We ran HSE on the V_As-B_Ga associate in ZB GaAs (charge 0, spin 1/2, about Cs symmetry, nucleus: As with 4 Ga at 2.45 to 2.46 Å, 5.87 Å from the atom with the most spin, mean of 2 alike) (remark: this charge is never the stable one; the isotropic part lacks core polarization; in a test radical the isotropic part was over 25% off the all-electron value) and found that its principal HFCC A(⁷⁵As), smallest in magnitude is 74.3 MHz, its ⁷⁵As hyperfine principal component A2 (ordered by magnitude) is 75.5 MHz and its ⁷⁵As principal hyperfine coupling constant of largest magnitude is 92.8 MHz.